First-principles data

Within HSE06+D3(BJ), trigonal VBrCl in P3m1, No. 156 (remark: not the ground state) is found to have a hole mass (harmonic mean over directions) of 2.685 m_e, a shear modulus (Hill average) of 16.89 GPa, a Young's modulus (Hill average) of 42.58 GPa, an elastic constant C11 of 81.85 GPa, an elastic constant C12 of 20.82 GPa and an elastic constant C13 of 13.69 GPa.

Within OFR2, tetragonal strontium mercury silicide (SrHg2Si2) in I4/mmm, No. 139 is found to have a formation energy of -0.08 eV per atom.